Calculated properties

formula & symmetry & case & method & remark & result & measured \\
\hline
GaIn3Se4 & P3m1 & - & MACE-MPA-0+D3(BJ) (machine-learned potential) & - & lowest q = 0 optical phonon frequency ν_opt (minus sign if imaginary) 17.44 cm-1 & - \\
Mo3TaW4 & Cmmm & - & DFT-r2SCAN & - & unit-cell parameter a 3.182 angstrom; unit-cell parameter b 4.514 angstrom; c 17.93 angstrom; D_calc 15.53 g/cm3; average nearest-neighbor distance 2.734 angstrom; minimum first-shell coordination distance d_min of Mo 2.725 angstrom & - \\
GeO7Sc2Si & Cm & +0.8% biaxial strain in the (001) plane & DFT-HSE06 & - & theoretical Eg (direct) 6.643 eV & - \\
MoS4W & R3m & +3% uniaxial strain along [11-20] & GFN1-xTB (tight binding) & doubtful: it relaxed to a cell whose proportions differ from the given one's by over 8% & me* 0.83 m_e & - \\
SSe3Sr4 & R-3m & -1% uniaxial strain along [11-20] & DFT-PBE & - & theoretical Eg (direct) 2.727 eV & - \\
c-zirconia & - & - & MACE-MPA-0 (machine-learned potential) & - & shear modulus (VRH average) 81.95 GPa; isotropic Young's modulus in the Voigt–Reuss–Hill (VRH) scheme 219.9 GPa; elastic stiffness coefficient c11 509.4 GPa; elastic stiffness coefficient c12 91.98 GPa; elastic stiffness coefficient c44 38.58 GPa; Poisson's ratio from the Hill-averaged bulk and shear moduli 0.342 & Young's modulus = 200 GPa (cubic, ceramic, 293 K), C11 = 410 GPa (cubic, single crystal, Y2O3-stabilised, 4-20 wt% Y2O3), C12 = 110 GPa (cubic, single crystal), C44 = 60 GPa (cubic, single crystal, Y2O3-stabilised, 4-20 wt% Y2O3), Poisson's ratio = 0.31 (cubic, 298 K); ZrO2 (baddeleyite, P21/c): shear modulus = 97 GPa \\
InAlO2 & R3m & at 4.5 GPa & PBE+D4 & - & density of states N(E) averaged over approximately EF ± 0.2 eV 0.063 states/eV per atom & - \\
CaO4Zn3 & R3m & -3.6% uniaxial strain along [11-20], other dimensions held & SevenNet-l3i5 (machine-learned potential) & - & strain energy 4.967 meV/atom; uniaxial stress σ (positive in tension) -0.588 GPa & - \\
CaPSY & P4/mmm & - & DFT-PBE & - & density of states N(E) averaged over approximately EF ± 0.2 eV 0.029 states/eV per atom & - \\
ReSeSnTe3 & P3m1 & - & r²SCAN+rVV10 & doubtful: it includes the strain energy of another functional's geometry & enthalpy of formation 0.1 eV atom⁻¹ & - \\
Fe2Ge & P63/mmc & - & DFT-PBEsol & - & density of states N(E) averaged over approximately EF ± 0.2 eV 0.964 states/eV per atom; spin polarization P close to the Fermi level -38.53 %; highest spin moment of any atom 2.246 μ_B & - \\
In3PSb2 & P3m1 & - & DFT-PBEsol & - & enthalpy of formation -0.1 eV atom⁻¹ & - \\
AlGaIn2O6 & P-6m2 & -0.8% uniaxial strain along [0001] & DFT (LDA) & doubtful & directionally averaged hole effective mass (harmonic mean) 1.778 m_e & - \\
MnFeAs2O6 & Cm & - & DFT-PBE & - & density of states N(E) averaged over approximately EF ± 0.2 eV 0.296 states/eV per atom; spin polarization P close to the Fermi level -51.91 %; highest spin moment of any atom 3.585 μ_B & - \\
Co7Mo3Nb3 & R3m & +1% uniaxial strain along [0001] & DFT (LDA) & - & mean transverse normal strain -0.253 % & - \\
Pt3NiGeSi3 & Pm & -2% uniaxial strain along [100] & MACE-MPA-0 (machine-learned potential) & - & cell volume per atom 15 Å³ per atom & - \\
cadmium selenide & Fm-3m & - & DFT-r2SCAN & doubtful & density of states N(E) averaged over approximately EF ± 0.2 eV 0.063 states/eV per atom & - \\
HfPtS4 & P2/m & on the lattice of HfPtSe4 & PBE+D3(BJ) & - & theoretical band gap 0.8 eV & - \\
indium nitride & - & - & B3PW91 & - & theoretical band gap 1.1 eV & band gap = 0.7 eV (wurtzite, 298 K, approximate) \\
GeSi3O8 & Immm & - & SevenNet-l3i5 (machine-learned potential) & - & shear modulus (VRH average) 165.9 GPa; isotropic Young's modulus in the Voigt–Reuss–Hill (VRH) scheme 409.8 GPa & - \\
indium antimonide-IV & Cmcm & -0.8% uniaxial strain along [001] & DFT-PBEsol & - & unit-cell parameter a 6.022 angstrom; unit-cell parameter b 6.256 angstrom; c 17.14 angstrom; D_calc 7.302 g/cm3; average nearest-neighbor distance 2.996 angstrom; minimum first-shell coordination distance d_min of Sb 2.964 angstrom & unstrained InSb (sphalerite, F-43m): density = 5778 kg/m³ \\
MoSeTe & P-6m2 & -2.25% biaxial strain in the (0001) plane & SevenNet-0+D3(BJ) (machine-learned potential) & - & cell volume per atom 22 Å³ per atom & - \\
B19 IrMo & - & +2% uniaxial strain along [010] & DFT (LDA) & - & theoretical band gap 0.0 eV & unstrained IrMo (Pmma): band gap = 0 eV (a metal, no gap) \\
BaO6SrZr2 & Amm2 & +3.6% biaxial strain in the (001) plane & DFT-PBEsol & - & out-of-plane strain normal to (001) -2.636 % & - \\